crystal	symmetry	functional	remark	result
tetragonal Ni4CuZn3	P4/mmm	DFT (r2SCAN)	-	shear modulus of elasticity 57 GPa; Young's modulus E 155 GPa
monoclinic LaSb3S6	P21/m	hybrid DFT (HSE06)	-	heat of formation -0.81 eV atom⁻¹
tetragonal HgSnAs2	I-42d	r2SCAN+rVV10	-	proportion of the equilibrium crystal habit covered by {001} faces 1.8 %
monoclinic BaSm2Mo4O16	C2/c	DFT (r2SCAN)	-	compression modulus 53 GPa
tetragonal LaMnSb2	P4/nmm	r2SCAN+rVV10	-	shear modulus of elasticity 42 GPa; Young's modulus E 103 GPa
tetragonal Y2Rh	I4/mcm	DFT (r2SCAN)	the magnetic order is undecided	highest magnetic moment on any atom 0.10 μ_B; saturation magnetization 0.07 T; absolute value of the spin polarization at E_F 23 %; min(E_non-FM) − E_FM 2 meV per magnetic atom
orthorhombic LaNiSn2(131)	Cmcm	DFT (r2SCAN)	on (131), with the saddle 0.14 eV below the gas	DFT-r2SCAN reaction barrier for H2 dissociation starting from the free molecule and clean surface 0 eV
orthorhombic K2Pb2Te3	Pnma	r2SCAN+rVV10	-	shear modulus of elasticity 11 GPa; Young's modulus E 27 GPa